## electron-induced ion-pair dissociation of gaseous Cr(CO)4(PH3) into PH3⁺ and Cr(CO)4⁻
ωB97M-V//ωB97X-D3(BJ) results
remark: not checked against measurements
thermochemical threshold energy at 0 K: 9.61 eV